r2SCAN+D3(BJ) predicts that HfZr$_{2}$TiTe$_{8}$ (P2/m) (pressure: 8 GPa) has a maximum distance from Hf to its first-shell neighbors of 2.796 Å and a volumetric change of -15.55 %.

HSE gives hafnium silicate (Cmmm) a maximum distance from Hf to its first-shell neighbors of 2.089 Å.

r²SCAN predicts that HfRh$_{5}$ (Cmmm) (pressure: 6 GPa) has a maximum distance from Hf to its first-shell neighbors of 2.767 Å and a volumetric change of -2.243 %.

r²SCAN gives cotunnite hafnium oxide (Pnma) (under uniaxial strain of +2% in the [010] direction) a maximum distance from Hf to its first-shell neighbors of 2.583 Å and a mean transverse normal strain of -0.463 %.

r²SCAN predicts that Ba$_{3}$HfTi$_{2}$O$_{9}$ (Amm2) has a maximum distance from Hf to its first-shell neighbors of 2.102 Å.

r²SCAN predicts that Hf2O3 (C2/m) (+1.5% uniaxial strain along [010]) has a maximum distance from Hf to its first-shell neighbors of 2.232 Å and a mean transverse normal strain of -0.541 %.

r²SCAN gives HfAlGe (Cmcm) ((001)-plane biaxial strain: -0.75%) a maximum distance from Hf to its first-shell neighbors of 3.282 Å and a relative change in the (001) interplanar spacing of 0.705 %.

GGA-PBEsol predicts that HfSn$_{3}$O$_{8}$ (Cmmm) ((100)-plane biaxial strain: -1.5%) has a maximum distance from Hf to its first-shell neighbors of 2.065 Å and a relative change in the (100) interplanar spacing of 0.674 %.

GGA-PBEsol predicts that Hf2Ga3 (Cmcm) (-0.75% uniaxial strain along [010]) has a maximum distance from Hf to its first-shell neighbors of 3.079 Å and a mean transverse normal strain of 0.241 %.

r²SCAN predicts that Hf3SiC (Cmcm) (-0.8% biaxial strain in the (001) plane) has a maximum distance from Hf to its first-shell neighbors of 2.272 Å and a relative change in the (001) interplanar spacing of 0.511 %.

r²SCAN predicts that MgHfTiO$_{5}$ (Cmc2$_{1}$) has a maximum distance from Hf to its first-shell neighbors of 2.221 Å.

r²SCAN predicts that HfZr$_{2}$PdNi$_{3}$Sb$_{4}$ (Pm) ((001)-plane biaxial strain: -1.6%) has a maximum distance from Hf to its first-shell neighbors of 3.348 Å and a relative change in the (001) interplanar spacing of 1.459 %.